perovskite SrHfO3 with 2 K for Sr and 1 O vacancy in 8 formula units, lowest arrangement found, stress-free, space group Pm, pseudocubic axes a ≤ b ≤ c; LDA (remark: not checked against measurements; includes local shifts around the defects); mean polar displacement of Hf along a: 0.012 Å; mean polar displacement of Hf along b: 0.000 Å; mean polar displacement of Hf along c: 0.008 Å; ionic polarization from formal charges: 2.8 μC/cm²